Computed values

At the scalar-relativistic CCSD(T) level, a two-atom system of uncharged Ge and Br in free space (lowest electronic state found, classical scattering by the repulsive part of the potential, by centre-of-mass energy) (remark: not checked against measurements) shows a momentum-transfer cross section at 100 eV of 4.08 Å², a momentum-transfer cross section at 300 eV of 2.50 Å² and a momentum-transfer cross section at 1000 eV of 1.39 Å².